First-principles data

Task: estimate the r²SCAN result for a low-pressure Mg3BN3(11-20) slab (Mg3BN3-terminated, with Mg3BN3 beneath).
Answer: outward relaxation of surface Mg atoms relative to the slab center -0.11 angstrom, outward relaxation of surface B atoms relative to the slab center -0.04 angstrom and outward relaxation of surface N atoms relative to the slab center -0.08 angstrom

Task: estimate the r²SCAN result for the (0001) surface of EuZnSi in P63/mmc (ending in half a plane of Eu over ZnSi).
Answer: outward relaxation of surface Eu atoms relative to the slab center -0.29 angstrom

Q: What does r²SCAN+U give for a CaFeO2Cl(10-1) slab in C2/m, monoclinic (Cl-terminated, with FeO2 beneath)?
A: The outward relaxation of surface Cl atoms relative to the slab center is -0.12 angstrom.

Task: estimate the r²SCAN result for the (10-12) surface of calcium copper zinc phosphide Ca2CuZn2P3 in P6_3/mmc, hexagonal (terminated by half a plane of Ca, with Cu (out of CuP2), 2 P (out of CuP2), Zn, half a plane of Ca and Zn beneath).
Answer: outward relaxation of surface Ca atoms relative to the slab center -0.29 angstrom

Q: What does r²SCAN+U give for a 2H-BaNiO3(20-21) slab (terminated by half a plane of Ni, with O beneath)?
A: The outward relaxation of surface Ni atoms relative to the slab center is -0.39 angstrom.

Task: estimate the r²SCAN result for a Sr6ScGa(BO3)6(11-20) slab in R-3, rhombohedral (SrO-terminated, with Sr beneath).
Answer: outward relaxation of surface Sr atoms relative to the slab center -0.21 angstrom and outward relaxation of surface O atoms relative to the slab center 0.01 angstrom

Task: estimate the r²SCAN result for the (100) surface of K2Nb3O5Cl7 in C2/c (ending in K over 3 Cl).
Answer: outward relaxation of surface K atoms relative to the slab center -0.77 angstrom

Q: What does r²SCAN+rVV10 give for an Al2GeTe(101) slab in I-42d, tetragonal (terminated by half a plane of Al, with Te beneath)?
A: The outward relaxation of surface Al atoms relative to the slab center is -0.83 angstrom.

Q: What does r²SCAN give for the (010) surface of Cu2HgSiTeS3 in Cm (ending in CuS over HgSiTeS)?
A: The outward relaxation of surface S atoms relative to the slab center is 0.11 angstrom and the outward relaxation of surface Cu atoms relative to the slab center is -0.72 angstrom.

Task: estimate the r²SCAN+rVV10 result for the (010) surface of meyerhofferite (CaB3O3(OH)5·H2O) (terminated by H (out of O2H), with H, 2 O (out of O2H) and H beneath).
Answer: outward relaxation of surface H atoms relative to the slab center -0.04 angstrom

Task: estimate the r²SCAN result for the (110) surface of nickel zinc antimonide NiZnSb in F-43m, cubic (terminated by half a plane of NiZnSb, with NiZnSb beneath).
Answer: outward relaxation of surface Ni atoms relative to the slab center -0.21 angstrom, outward relaxation of surface Zn atoms relative to the slab center -0.42 angstrom and outward relaxation of surface Sb atoms relative to the slab center 0.07 angstrom

Q: What does r²SCAN give for the (100) surface of yttrium vanadium oxide YVO4 in I4_1/amd, tetragonal (O-terminated, with YVO2 beneath)?
A: The outward relaxation of surface O atoms relative to the slab center is -0.06 angstrom.

Q: What does r²SCAN give for the (101) surface of calcium indium nitride Ca4In2N in I4_1/amd, tetragonal (Ca-terminated, with CaN, Ca and In beneath)?
A: The outward relaxation of surface Ca atoms relative to the slab center is -0.16 angstrom.

Task: estimate the r²SCAN result for an intermetallic Co4Ir5(010) slab in Immm, orthorhombic (terminated by Ir (out of Co2Ir), with 2 Co (out of Co2Ir), 3 Ir, Co2Ir, Co2Ir and 3 Ir beneath).
Answer: outward relaxation of surface Ir atoms relative to the slab center -0.09 angstrom

Task: estimate the r²SCAN result for the (01-12) surface of bismuth vanadium oxide Bi6VO12 in R-3, rhombohedral (O-terminated, with Bi and O beneath).
Answer: outward relaxation of surface O atoms relative to the slab center -0.12 angstrom

Q: What does r²SCAN give for the (011) surface of yttrium copper hafnium sulfide YCuHfS4 in Imma, orthorhombic (terminated by half a plane of Y, with Cu beneath)?
A: The outward relaxation of surface Y atoms relative to the slab center is -0.23 angstrom.